When orthorhombic Rb2LiBi (Cmcm, no. 63) is calculated with LDA, the volume per atom is 37.6 Å3/atom. We ran MACE-MPA-0 (machine-learned potential) on orthorhombic Li2ScF5 (Immm, no. 71) (P = 6 GPa) and found that its volume per atom is 12.3 Å3/atom. We ran HSE06 on trigonal Ti3Ta3Al2C4 (P-3m1, no. 164) and found that its volume per atom is 12.8 Å3/atom. When rhombohedral CuNiSn4 (R-3m, no. 166) is calculated with r²SCAN, the volume per atom is 21.0 Å3/atom.